rev-vdW-DF2 run on α-cristobalite SiO2(101) with 4.9 single silanols per nm², band of the symmetric C-H stretch of CH3 bonded to N (6 modes per cell) at the reacting site after the step B-O-H* + Hf(NMe2)4 → B-O-Hf(NMe2)3* + HNMe2 (earlier: BCl3 binds at O-H and loses Cl as HCl, then H2O replaces the grafted group's Cl with OH, releasing HCl (twice)), 1.6 nm² cell (remark: the product may have lower forms) finished: mean length of the stretching bonds = 1.110 Å